Calculations on TiIn6 (Fm-3m) (on the lattice of ZrIn6) with r²SCAN+D3(BJ)-ATM yield a D(E) averaged from about 0.2 eV below to about 0.2 eV above EF of 0.642 states/eV per atom and a spin polarisation in the vicinity of the Fermi level of 18.15 %.
Calculations on AlPtSr2 (R3m) (ε_[11-20] = -1%, uniaxial) with DFT (r2SCAN) yield a D(E) averaged from about 0.2 eV below to about 0.2 eV above EF of 0.766 states/eV per atom, a mean Fermi velocity ⟨vF⟩ of 4.512 10⁵ m/s, a strain energy of 0.267 meV/atom and a stress along the uniaxial loading direction (positive for tension) of -0.159 GPa.
With rMS-RPBEl, we obtain for A15 W (+1.2% (110) biaxial strain) a D(E) averaged from about 0.2 eV below to about 0.2 eV above EF of 0.307 states/eV per atom.
With HSE12, we obtain for CuSn2 (C2/c) a D(E) averaged from about 0.2 eV below to about 0.2 eV above EF of 0.331 states/eV per atom.
Calculations on MoN2Ti2V (Imm2) with hybrid DFT (HSE06) yield a D(E) averaged from about 0.2 eV below to about 0.2 eV above EF of 0.446 states/eV per atom.
With rVV10, we obtain for Ta2TiGeSi5 (C2) a D(E) averaged from about 0.2 eV below to about 0.2 eV above EF of 0.249 states/eV per atom.
With DFT (PBEsol), we obtain for RhGa2 (I4/mcm) (remark: doubtful) a D(E) averaged from about 0.2 eV below to about 0.2 eV above EF of 0.477 states/eV per atom.
With rev-vdW-DF2, we obtain for Nb2S2Se4Sn (P3m1) a D(E) averaged from about 0.2 eV below to about 0.2 eV above EF of 0.520 states/eV per atom.
Calculations on Al5Cu4Ni (P4/mmm) with LDA (VWN) yield a D(E) averaged from about 0.2 eV below to about 0.2 eV above EF of 0.231 states/eV per atom.
With hybrid DFT (HSE06), we obtain for CoMoSi (P-62m) (remark: doubtful: the average over energy may be far from the value at the Fermi level itself, and can even change the other way) a D(E) averaged from about 0.2 eV below to about 0.2 eV above EF of 0.408 states/eV per atom.
With hybrid DFT (HSE06), we obtain for cubic perovskite BaNbO3 a D(E) averaged from about 0.2 eV below to about 0.2 eV above EF of 0.214 states/eV per atom.
With r²SCAN+rVV10, we obtain for Ir2NiPt (I-4m2) (in the Ir2CoNi lattice) a D(E) averaged from about 0.2 eV below to about 0.2 eV above EF of 0.878 states/eV per atom, a mean Fermi velocity ⟨vF⟩ of 4.244 10⁵ m/s, a spin polarisation in the vicinity of the Fermi level of 2.61 % and a maximum site-projected spin moment of 0.273 μ_B.
Calculations on IrO4Pd (Cmmm) (+2.25% biaxial (001) strain at constant perpendicular cell length) with hybrid DFT (HSE06) yield a D(E) averaged from about 0.2 eV below to about 0.2 eV above EF of 0.130 states/eV per atom, a spin polarisation in the vicinity of the Fermi level of -26.23 %, a maximum site-projected spin moment of 0.605 μ_B, a strain energy of 17.57 meV/atom and a mean in-plane normal stress in the tension-positive convention of 11.26 GPa.
With rVV10, we obtain for MoNb2S6 (R-3) a D(E) averaged from about 0.2 eV below to about 0.2 eV above EF of 0.578 states/eV per atom.
With LDA+SOC, we obtain for SeV (P6_3/mmc) (-0.8% (0001) biaxial strain) (remark: not the ground state) a D(E) averaged from about 0.2 eV below to about 0.2 eV above EF of 1.280 states/eV per atom, a maximum site-projected spin moment of 2.032 μ_B and a maximum absolute local orbital moment of 0.044 μ_B.
With r²SCAN+rVV10, we obtain for Ti2Rh4Ni2B (I4/mmm) a D(E) averaged from about 0.2 eV below to about 0.2 eV above EF of 0.632 states/eV per atom.
With vdW-DF-cx, we obtain for GaIr2LaTi (I-4m2) a D(E) averaged from about 0.2 eV below to about 0.2 eV above EF of 0.820 states/eV per atom.
Calculations on In2Te (Cmcm) with hybrid DFT (HSE06) yield a D(E) averaged from about 0.2 eV below to about 0.2 eV above EF of 0.297 states/eV per atom.
Calculations on AgCu (Pm-3m) (on the lattice of PdCu) with optB88-vdW yield a D(E) averaged from about 0.2 eV below to about 0.2 eV above EF of 0.272 states/eV per atom and a mean Fermi velocity ⟨vF⟩ of 13.21 10⁵ m/s.
With DFT (PBEsol), we obtain for AgGeSb (P6_3mc) (in the NaGeSb lattice) a D(E) averaged from about 0.2 eV below to about 0.2 eV above EF of 0.377 states/eV per atom.
With r²SCAN+rVV10, we obtain for ordered LaCoSn0.5Si0.5 (P4mm) a D(E) averaged from about 0.2 eV below to about 0.2 eV above EF of 0.572 states/eV per atom, a spin polarisation in the vicinity of the Fermi level of -22.08 % and a maximum site-projected spin moment of 1.459 μ_B.
Calculations on MgCo5 (P-62m) with hybrid DFT (HSE06) yield a D(E) averaged from about 0.2 eV below to about 0.2 eV above EF of 0.364 states/eV per atom, a spin polarisation in the vicinity of the Fermi level of -42.01 % and a maximum site-projected spin moment of 2.060 μ_B.
Calculations on TaTiMo2 (C2/m) with r²SCAN+D3(BJ)-ATM+SOC yield a D(E) averaged from about 0.2 eV below to about 0.2 eV above EF of 1.034 states/eV per atom and a mean Fermi velocity ⟨vF⟩ of 4.630 10⁵ m/s.
Calculations on SrPdAl3 (I4mm) with DFT (r2SCAN) yield a D(E) averaged from about 0.2 eV below to about 0.2 eV above EF of 0.416 states/eV per atom.
Calculations on AuZr7 (P4/mmm) (in the Nb7Au lattice) with DFT (r2SCAN) yield a D(E) averaged from about 0.2 eV below to about 0.2 eV above EF of 0.831 states/eV per atom.
Calculations on HfN4NbZr2 (Pmm2) with HSE12+SOC yield a D(E) averaged from about 0.2 eV below to about 0.2 eV above EF of 0.312 states/eV per atom.
Calculations on LaPdMnGe2 (I-4m2) (+2% biaxial strain in the (110) plane) with hybrid DFT (HSE06) yield a D(E) averaged from about 0.2 eV below to about 0.2 eV above EF of 0.248 states/eV per atom, a spin polarisation in the vicinity of the Fermi level of 8.60 %, a maximum site-projected spin moment of 4.348 μ_B, a strain energy of 8.310 meV/atom and a mean in-plane normal stress in the tension-positive convention of 3.292 GPa.
With DFT-LDA, we obtain for tetragonal GeP a D(E) averaged from about 0.2 eV below to about 0.2 eV above EF of 0.197 states/eV per atom and a mean Fermi velocity ⟨vF⟩ of 15.27 10⁵ m/s.
With WC, we obtain for CoNbTa (Imma) a D(E) averaged from about 0.2 eV below to about 0.2 eV above EF of 1.268 states/eV per atom.
Calculations on WRuAg2 (Amm2) with DFT (r2SCAN) yield a D(E) averaged from about 0.2 eV below to about 0.2 eV above EF of 0.626 states/eV per atom.
Calculations on Hf2PtTa3 (R-3m) with DFT (r2SCAN) yield a D(E) averaged from about 0.2 eV below to about 0.2 eV above EF of 0.662 states/eV per atom.
Calculations on IrAl3 (P2/c) with rev-vdW-DF2 yield a D(E) averaged from about 0.2 eV below to about 0.2 eV above EF of 0.287 states/eV per atom.